Calculated properties

ωB97X-D3(BJ) gives the reactant complex of the gas-phase ligand exchange IrH2F4 + SiH4 → IrH3F3 + SiH3F (doublet) a F-Si distance (additional bond between the two reactants) of 2.13 Å, a F-Si Mayer bond order (additional bond between the two reactants) of 0.35, a total Hirshfeld charge on the first reactant's atoms of -0.16 e and a net spin population on the first reactant's atoms of 0.05.